Computed values

r2SCAN+rVV10 run on monoclinic Cu2HgGeTe3S (No. 8) finished: volumetric mass density = 6.54 g/cm³, decomposition energy (negative if stable) = 36 meV per atom, energy of cohesion = 3.12 eV/atom, density of states at the Fermi energy = 0.02 per eV per atom
r²SCAN run on monoclinic CuTaMoO6 (No. 4) finished: volumetric mass density = 6.80 g/cm³, decomposition energy (negative if stable) = 72 meV per atom, energy of cohesion = 5.98 eV/atom
r²SCAN run on rhombohedral zirconium monoboride (No. 166) finished: volumetric mass density = 6.09 g/cm³, decomposition energy (negative if stable) = 35 meV per atom, energy of cohesion = 6.70 eV/atom, density of states at the Fermi energy = 0.30 per eV per atom [lab value: ZrB (NaCl type, Fm-3m): density = 6.5 g/cm³]
r²SCAN run on cubic Fe7O12 (No. 204) finished: volumetric mass density = 4.94 g/cm³, decomposition energy (negative if stable) = 116 meV per atom, energy of cohesion = 4.96 eV/atom
r²SCAN run on tetragonal ZnPtS2 (No. 131) finished: volumetric mass density = 7.00 g/cm³, decomposition energy (negative if stable) = 97 meV per atom
r²SCAN run on hexagonal Hf8S (No. 189) finished: volumetric mass density = 12.94 g/cm³, decomposition energy (negative if stable) = 120 meV per atom, energy of cohesion = 6.31 eV/atom, density of states at the Fermi energy = 0.68 per eV per atom
r²SCAN run on tetragonal BaHfN2 (No. 129) finished: volumetric mass density = 7.97 g/cm³, decomposition energy (negative if stable) = -115 meV per atom, energy of cohesion = 6.07 eV/atom
r²SCAN run on monoclinic HfZr5N5 (No. 12) finished: volumetric mass density = 8.13 g/cm³, decomposition energy (negative if stable) = 15 meV per atom, energy of cohesion = 7.13 eV/atom, density of states at the Fermi energy = 0.40 per eV per atom
r²SCAN run on Au2TlSb (P-6m2) finished: volumetric mass density = 12.47 g/cm³, decomposition energy (negative if stable) = 65 meV per atom, energy of cohesion = 2.90 eV/atom, density of states at the Fermi energy = 0.36 per eV per atom
r²SCAN run on rhombohedral Co3IrGe3Sb6Te3 (No. 148) finished: volumetric mass density = 7.79 g/cm³, decomposition energy (negative if stable) = 8 meV per atom, energy of cohesion = 3.64 eV/atom
r²SCAN run on hexagonal BaMn3 (No. 194) finished: volumetric mass density = 4.55 g/cm³, decomposition energy (negative if stable) = 304 meV per atom, energy of cohesion = 2.63 eV/atom, density of states at the Fermi energy = 1.12 per eV per atom
r2SCAN+rVV10 run on trigonal Bi4Te (No. 164) finished: volumetric mass density = 9.22 g/cm³, energy of cohesion = 2.57 eV/atom, density of states at the Fermi energy = 0.06 per eV per atom